r2SCAN run on N on O's site in amorphous In-Ga-Zn oxide (In:Ga:Zn = 10:1:1), at an O site originally bonded to In at 2.08 Å, Zn at 2.09 Å, In at 2.11 Å, In at 2.52 Å, Fermi level at the conduction band minimum, against ½N2 and ½O2 (remark: a learned potential made the glass; not checked against measurements, and a related check on crystals missed; one site in one model; may include the glass's own relaxation) finished: energy of formation for charge state +1 = 4.80 eV, energy of formation for charge state -1 = 4.39 eV
RPBE//rev-vdW-DF2 run on MoHCp adsorbed on Si-terminated hexagonal MoSi2(10-11) (remark: the same calculation in rev-vdW-DF2 missed its lab check) finished: reaction energy of formation from solid molybdenum, gaseous CH4 and gaseous H2 = 5.15 eV
HISS run on interstitial F in amorphous In-Ga-Zn oxide (In:Ga:Zn = 1:4:1), at a site where it rests at charge -1 as a fluoride ion, with F bonded to Ga at 1.84 Å, Zn at 2.44 Å, Fermi level at the conduction band minimum, against ½F2 (remark: a learned potential made the glass; not checked against measurements; one site in one model) finished: energy of formation for charge state -1 = -4.65 eV
RPBE//rev-vdW-DF2 run on Al/Sc-terminated Al3Sc(111) with adsorbed Al(C2H5)Cl (remark: the same calculation in rev-vdW-DF2 missed its lab check) finished: formation energy referenced to solid Al and gas-phase CH4, HCl and H2 = -0.16 eV
r²SCAN+rVV10//rev-vdW-DF2 run on CHC/Rh(111) (remark: the same calculation in rev-vdW-DF2 missed its lab check; the slab's lower magnetic state isn't used) finished: formation energy relative to CH4(g) and H2(g) = 2.57 eV
rev-vdW-DF2 run on Ru(tmm) adsorbed on Al-terminated RuAl(100) precovered with 1.9 tmm per nm², 1.07 nm² cell, tmm: trimethylenemethane (remark: this method missed its lab check on clean surfaces) finished: reaction energy of formation from solid ruthenium, gaseous CH4 and gaseous H2 = 3.93 eV, change in adsorption energy relative to the clean surface (positive = weaker binding) = -0.07 eV
optB88-vdW//rev-vdW-DF2 run on Mo(C2H5)I3/Mo(110) (remark: the same calculation in rev-vdW-DF2 missed its lab check; some starts fell apart, so it may be short-lived) finished: formation energy referenced to solid Mo and gas-phase CH4, HI and H2 = -5.51 eV
optB88-vdW//rev-vdW-DF2 run on Ru(CH3C(CH)CHC(CH2)CH3)(EtCp) adsorbed on Ru(10-15) (remark: the same calculation in rev-vdW-DF2 missed its lab check) finished: reaction energy of formation from solid ruthenium, gaseous CH4 and gaseous H2 = 9.21 eV
rev-vdW-DF2 run on CH2CH2I/Ir(111) (remark: this method missed its lab check) finished: formation energy taking CH4(g), HI(g) and H2(g) as reference states = 0.41 eV
HSE06 run on near-interfacial oxygen vacancy in the Al2O3/Si(001) system, 5.4 Å into the amorphous Al2O3 from interface 1, the upper (001) face of Si against Al2O3, at a site bonded to 4 Al, Fermi level at the VBM of Si, against O2 molecules (remark: one site in one model; not converged with the cell's size; a lower structure may be missing; not checked against measurements) finished: formation energy for a defect charge of +2 = 3.37 eV
HSE06 run on single N-for-O substitution in a low-density model of amorphous InGaZnO4 at 5.24 g/cm³, at an O site with original Zn–O bonds of 2.02 and 2.04 Å and In–O bonds of 2.22 and 2.23 Å, E_F at the CBM, referenced to ½N2 and ½O2 (remark: a learned potential made the glass; not checked against measurements, and a related check on crystals missed; one site in one model; includes a lasting rearrangement of the glass) finished: energy of formation for charge state +1 = 5.73 eV
r²SCAN+rVV10//rev-vdW-DF2 run on Ti(N(CH3)2)2 adsorbed on N/Ti-terminated TiN(100) (remark: the same calculation in rev-vdW-DF2 missed its lab check) finished: formation energy referenced to solid Ti and gas-phase CH4, NH3 and H2 = 1.90 eV
HSE06 run on O vacancy near the amorphous HfO2/amorphous In3GaZn2O8 interface, 1.6 Å from interface 2 in a-In3GaZn2O8, coordinated by 1 Hf, 2 In and 1 Zn, E_F at the a-In3GaZn2O8 VBM, chemical potential referenced to O2 molecules (remark: one site in one model; includes a wider rearrangement of the stack; a lower structure may be missing; not checked against measurements) finished: formation energy for a defect charge of +2 = -1.81 eV
optB88-vdW//rev-vdW-DF2 run on Zn(C2H5)/Ni(111) (remark: the same calculation in rev-vdW-DF2 missed its lab check) finished: reaction energy of formation from solid zinc, gaseous CH4 and gaseous H2 = 0.56 eV
r²SCAN+rVV10//rev-vdW-DF2 run on CCHCHCHC/Co(0001) (remark: the same calculation in rev-vdW-DF2 missed its lab check) finished: formation energy relative to CH4(g) and H2(g) = 6.22 eV
HISS run on O vacancy near the amorphous Al2O3/amorphous In3GaZn2O8 interface, site with 2 In and 2 Zn neighbors in amorphous In3GaZn2O8, 5.2 Å away from interface 2, electron chemical potential at the a-In3GaZn2O8 VBM, with respect to O2 molecules (remark: one site in one model; a lower structure may be missing; not checked against measurements) finished: formation energy for a defect charge of +2 = -2.17 eV